Crystal	System	Theory	Remark	Core-level Al 2p3/2 binding energy (from the vacuum level of the adsorbate-free surface, calibrated to one measured line) [eV]
bare, unpassivated (1-102) surface of the α polymorph of Al2O3	surface Al atom (bonded to 5 O, and to N of the adsorbate; 0.2 Å below the adsorbate-free surface's top heavy atom) beside intact adsorbed aniline, coverage 0.82 × 10¹⁴ cm⁻²	r²SCAN ΔSCF on r²SCAN+rVV10 geometries	its calibration, in a metal, may not carry over	79.15